{"formula": "monoclinic HfO2", "sg": "P21/c", "case": "substitutional Bi impurity at the Hf site, charge 0, spin 1/2, about C1 symmetry, nucleus: O with 2 Hf at 2.06 to 2.07 Å and 1 Bi at 2.19 Å, 2.19 Å from the atom with the most spin", "xc": "DD-PBE0 on HSE06 geometries", "remark": "this charge is never the stable one", "isotropic ¹⁷O hyperfine coupling a [MHz]": -15.6, "axial ¹⁷O hyperfine coupling b (A∥ = a + 2b) [MHz]": -13.5, "net spin on the atom (in its Voronoi cell) [electrons]": 0.079}
{"formula": "sapphire (Al2O3)", "case": "complex of a substitutional Ga impurity at the Al site and a substitutional Mg impurity at the Al site, charge +1, spin 1, about C1 symmetry, nucleus: O with 3 Al at 1.83 to 1.92 Å and 1 Mg at 1.96 Å, 4.24 Å from the atom with the most spin", "xc": "DD-PBE0 on HSE06 geometries", "isotropic ¹⁷O hyperfine coupling a [MHz]": -5.92, "axial ¹⁷O hyperfine coupling b (A∥ = a + 2b) [MHz]": -6.93, "net spin on the atom (in its Voronoi cell) [electrons]": 0.075}
{"formula": "monoclinic ZrO2", "sg": "P21/c", "case": "complex of a substitutional N impurity at the O site and a substitutional Sr impurity at the Zr site, charge +2, spin 1/2, on the O site with 3 Zr at a mean 2.09 Å, about C1 symmetry, nucleus: O with 1 N at 1.36 Å and 3 Zr at 2.26 to 2.42 Å, 1.36 Å from the atom with the most spin", "xc": "PBEsol on HSE06 geometries", "isotropic ¹⁷O hyperfine coupling a [MHz]": -5.95, "axial ¹⁷O hyperfine coupling b (A∥ = a + 2b) [MHz]": -21.9, "quadrupole coupling eQVzz/h of ¹⁷O [MHz]": -11.4, "net spin on the atom (in its Voronoi cell) [electrons]": 0.124}